Formula, Space group, Case, Method, Remark, Result
Al3BN2P2, No. 115, "neutral N-site vacancy (VN), supercell size: 64 atoms", DFT-LDA, -, total spin moment ms of the cell 0.961 Bohr magnetons
ZrGeO4, C2/c, "Cu substituting for Zr, 1 in 4", DFT-LDA, "doubtful: the moment doesn't fit the electron count, so bands are partly filled on this k-mesh", total spin moment ms of the cell 2.684 Bohr magnetons; largest local spin magnetic moment μ_spin 0.757 Bohr magnetons
CsLaIn2I6, No. 146, "Cd incorporated on the In sublattice (CdIn) (site 1 of 2), 12.5% Cd substitution", DFT (PBEsol), "doubtful: the moment doesn't fit the electron count, so bands are partly filled on this k-mesh", total spin moment ms of the cell 0.744 Bohr magnetons; largest local spin magnetic moment μ_spin 0.281 Bohr magnetons
Ag2MnGeS4, No. 82, "P incorporated on the S sublattice (PS), sublattice concentration 1/16", DFT (PBEsol), -, total spin moment ms of the cell 1 Bohr magnetons; largest local spin magnetic moment μ_spin 3.973 Bohr magnetons
MoSSe, -, "P incorporated on the Se sublattice (PSe) in a sheet, sublattice concentration 1/12", DFT (PBEsol), -, total spin moment ms of the cell 1 Bohr magnetons; largest local spin magnetic moment μ_spin 0.248 Bohr magnetons
Fe2Bi5O12, P-1, "Se substituting for O (site 3 of 4), 1 in 24", r2SCAN meta-GGA, not the ground state, total spin moment ms of the cell 14 Bohr magnetons
MgV2HfO6, R3, "Sb substituting for Hf, 1 in 4", r2SCAN+D3(BJ), -, total spin moment ms of the cell 17 Bohr magnetons; largest local spin magnetic moment μ_spin 2.026 Bohr magnetons
ZnAl2Te4, P-42m, "In substituting for Zn, 1 in 4", r2SCAN meta-GGA, -, total spin moment ms of the cell 0.926 Bohr magnetons; largest local spin magnetic moment μ_spin 0.211 Bohr magnetons
Na2Li2HfO4, No. 12, "neutral Na-site vacancy (VNa), supercell size: 27 atoms", TASK, -, total spin moment ms of the cell 1 Bohr magnetons; largest local spin magnetic moment μ_spin 0.284 Bohr magnetons
2H delafossite silver aluminum oxide, -, "Li incorporated on the Al sublattice (LiAl), sublattice concentration 1/8", SCAN, -, total spin moment ms of the cell 2 Bohr magnetons; largest local spin magnetic moment μ_spin 0.144 Bohr magnetons
In4P3As, No. 6, "Fe incorporated on the In sublattice (FeIn) (site 1 of 8), sublattice concentration 1/16", r2SCAN meta-GGA, -, total spin moment ms of the cell 5 Bohr magnetons; largest local spin magnetic moment μ_spin 3.627 Bohr magnetons
LaYO3 (lanthanum yttrium oxide), No. 191, "N incorporated on the O sublattice (NO), sublattice concentration 1/18", DFT (PBEsol), -, total spin moment ms of the cell 1 Bohr magnetons; largest local spin magnetic moment μ_spin 0.694 Bohr magnetons
LiAg2NbSe4, P-42m, "neutral Nb vacancy, 32-atom cell", SCAN+rVV10, -, total spin moment ms of the cell 0.993 Bohr magnetons; largest local spin magnetic moment μ_spin 0.109 Bohr magnetons
CaAgRhH6, No. 216, "Mn incorporated on the Rh sublattice (MnRh), sublattice concentration 1/4", r2SCAN meta-GGA, -, total spin moment ms of the cell 2 Bohr magnetons
Sn2GeS2Se4, -, "Bi substituting for Sn in a sheet, 25% Bi", r2SCAN meta-GGA, doubtful, total spin moment ms of the cell 0.333 Bohr magnetons; largest local spin magnetic moment μ_spin 0.049 Bohr magnetons
BaLaNiBiO6, No. 8, "Ge incorporated on the Bi sublattice (GeBi), sublattice concentration 1/4", DFT (PBEsol), "doubtful: the moment doesn't fit the electron count, so bands are partly filled on this k-mesh", total spin moment ms of the cell 1.296 Bohr magnetons; largest local spin magnetic moment μ_spin 0.665 Bohr magnetons
Ba2Sr7, No. 162, "neutral Ba-site vacancy (VBa), supercell size: 27 atoms", r2SCAN meta-GGA, "doubtful: the moment doesn't fit the electron count, so bands are partly filled on this k-mesh", total spin moment ms of the cell 8.5 Bohr magnetons; largest local spin magnetic moment μ_spin 0.402 Bohr magnetons
Rb2MnHgCl6, No. 139, "Se incorporated on the Cl sublattice (SeCl), sublattice concentration 1/18", r2SCAN meta-GGA, not the ground state, total spin moment ms of the cell 14 Bohr magnetons; largest local spin magnetic moment μ_spin 4.368 Bohr magnetons
ZnAl2Se4 (zinc aluminum selenide), No. 111, "neutral Al-site vacancy (VAl), supercell size: 56 atoms", DFT (PBEsol), -, total spin moment ms of the cell 1 Bohr magnetons; largest local spin magnetic moment μ_spin 0.268 Bohr magnetons
Sr2ZnSi2O7, P-421m, "Bi substituting for Si, 1 in 8", GAM, -, total spin moment ms of the cell 0.999 Bohr magnetons; largest local spin magnetic moment μ_spin 0.337 Bohr magnetons
CaIn2TiO6, R3, "neutral Ti vacancy, 40-atom cell", r2SCAN meta-GGA, -, total spin moment ms of the cell 4 Bohr magnetons; largest local spin magnetic moment μ_spin 0.596 Bohr magnetons
Hf3ZrS5Te3, Pm, "I substituting for Te (next to 2 Hf and 1 Zr), 1 in 6", r2SCAN+rVV10, "doubtful: the moment doesn't fit the electron count, so bands are partly filled on this k-mesh", total spin moment ms of the cell 0.571 Bohr magnetons; largest local spin magnetic moment μ_spin 0.139 Bohr magnetons
CaSn2O3, No. 62, "N incorporated on the O sublattice (NO) (site 2 of 2), 8.33% N substitution", DFT-LDA, -, total spin moment ms of the cell 1 Bohr magnetons; largest local spin magnetic moment μ_spin 0.484 Bohr magnetons
tetragonal zirconium oxysulfide, No. 129, "neutral Zr-site vacancy (VZr), supercell size: 24 atoms", BLYP, "doubtful: the moment doesn't fit the electron count, so bands are partly filled on this k-mesh", total spin moment ms of the cell 0.673 Bohr magnetons; largest local spin magnetic moment μ_spin 0.088 Bohr magnetons